{"formula": "(112̄0) NiAgCu₂ surface", "sg": "R3m, No. 160", "case": "7.9-Å-thick slab", "xc": "r2SCAN", "near-Fermi-level density of states (DOS, window half-width ≈ 0.2 eV) [states/eV per atom]": 0.483, "spin polarization around the Fermi energy [%]": -25.63, "largest on-site spin moment [μ_B]": 0.749}
{"formula": "(010) RuRh₂Co₂Al₅ surface", "sg": "Cm, No. 8", "case": "8.2-Å-thick slab", "xc": "optB86b-vdW", "near-Fermi-level density of states (DOS, window half-width ≈ 0.2 eV) [states/eV per atom]": 0.642}
{"formula": "(100) TiRh₅ surface", "sg": "Cmmm, No. 65", "case": "5.7-Å-thick slab", "xc": "vdW-DF3-opt1", "near-Fermi-level density of states (DOS, window half-width ≈ 0.2 eV) [states/eV per atom]": 1.488}
{"formula": "Fe₃Pt₂Pd", "case": "(101) film, ~10 Å thick ({301} of the parent tetragonal lattice), outermost Pt replaced by Co", "xc": "r2SCAN", "near-Fermi-level density of states (DOS, window half-width ≈ 0.2 eV) [states/eV per atom]": 0.553, "spin polarization around the Fermi energy [%]": -47.29, "largest on-site spin moment [μ_B]": 3.333}
{"formula": "(100) LaPdGa₂Si surface", "sg": "Imm2, No. 44", "case": "12.5-Å-thick slab", "xc": "WC", "near-Fermi-level density of states (DOS, window half-width ≈ 0.2 eV) [states/eV per atom]": 0.417}
{"formula": "LaPt2Zn4", "sg": "P42/mnm", "case": "(100) surface, 11.3 Å film", "xc": "PBEsol", "remark": "doubtful", "near-Fermi-level density of states (DOS, window half-width ≈ 0.2 eV) [states/eV per atom]": 0.566}
{"formula": "(100) Ga₈Al₃ surface", "sg": "C2/m, No. 12", "case": "4.3-Å-thick slab", "xc": "TM", "remark": "doubtful", "near-Fermi-level density of states (DOS, window half-width ≈ 0.2 eV) [states/eV per atom]": 0.474}
{"formula": "(110) Co₃Pt₅ surface", "sg": "P4/mmm, No. 123", "case": "3.8-Å-thick slab", "xc": "HSEsol", "remark": "doubtful: the cells may be in different spin or electronic states, so their differences needn't come from the stated change", "near-Fermi-level density of states (DOS, window half-width ≈ 0.2 eV) [states/eV per atom]": 0.403, "spin polarization around the Fermi energy [%]": -30.96, "largest on-site spin moment [μ_B]": 2.527}
{"formula": "MgNi2Al", "sg": "Fm-3m", "case": "(110) surface, 6.2 Å film", "xc": "HISS", "near-Fermi-level density of states (DOS, window half-width ≈ 0.2 eV) [states/eV per atom]": 0.420}
{"formula": "(101̄0) Sc₂SiSe surface", "sg": "R3̄m, No. 166", "case": "10.9-Å-thick slab", "xc": "LDA", "near-Fermi-level density of states (DOS, window half-width ≈ 0.2 eV) [states/eV per atom]": 0.495}
{"formula": "TiRhSi", "case": "(100) film, slab thickness of about 12 Å", "xc": "BEEF-vdW", "near-Fermi-level density of states (DOS, window half-width ≈ 0.2 eV) [states/eV per atom]": 0.765}
{"formula": "Li₃SmBi₂", "sg": "P3̄m1, No. 164", "xc": "PBEsol", "remark": "doubtful", "near-Fermi-level density of states (DOS, window half-width ≈ 0.2 eV) [states/eV per atom]": 1.779}
{"formula": "(101̄0) BaPt₃ surface", "sg": "R3̄m, No. 166", "case": "7.9-Å-thick slab", "xc": "PBEsol", "remark": "doubtful", "near-Fermi-level density of states (DOS, window half-width ≈ 0.2 eV) [states/eV per atom]": 0.825}
{"formula": "(101) V₄GaGe surface", "sg": "P4/mmm, No. 123", "case": "11.7-Å-thick slab", "xc": "r2SCAN", "remark": "doubtful", "near-Fermi-level density of states (DOS, window half-width ≈ 0.2 eV) [states/eV per atom]": 0.705, "spin polarization around the Fermi energy [%]": 13.77, "largest on-site spin moment [μ_B]": 2.264}
{"formula": "(0001) ScVO₃ surface", "sg": "R3̄, No. 148", "case": "9.3-Å-thick slab", "xc": "PBEsol+SOC", "near-Fermi-level density of states (DOS, window half-width ≈ 0.2 eV) [states/eV per atom]": 0.501, "largest on-site spin moment [μ_B]": 1.925, "largest absolute orbital contribution to an atom's magnetic moment [μ_B]": 0.046}
{"formula": "AuCu3-type UPb3", "sg": "Pm-3m", "case": "(111) surface, 10.9 Å film", "xc": "PBEsol", "remark": "not the ground state; doubtful", "near-Fermi-level density of states (DOS, window half-width ≈ 0.2 eV) [states/eV per atom]": 2.114, "spin polarization around the Fermi energy [%]": 2.33, "largest on-site spin moment [μ_B]": 2.510}